Computed values

RPBE predicts that Si at the Σ13(431)[-111] symmetric tilt GB in bcc W (segregant areal density 0.98 nm^-2) (remark: the same calculation in r2SCAN missed its lab check) has a solute segregation energy from its most stable site in bulk W to the most favourable segregation site (negative for exothermic segregation) of -1.08 eV.